{"formula": "monoclinic Ga3AlNAs3", "sg": "Cm, no. 8", "xc": "PBE", "average distance from the N site to its 4 nearest neighbors [Å]": 2.091}
{"formula": "monoclinic Ga4Al2N5Sb", "sg": "Pm, no. 6", "xc": "PBEsol", "average distance from the N site to its 4 nearest neighbors [Å]": 1.990}
{"formula": "monoclinic In2Ga2NAs3", "sg": "Pm, no. 6", "xc": "PBEsol", "average distance from the N site to its 4 nearest neighbors [Å]": 2.133}
{"formula": "monoclinic Al3Ga2N3As2", "sg": "Cm, no. 8", "xc": "PBEsol", "average distance from the N site to its 4 nearest neighbors [Å]": 1.926}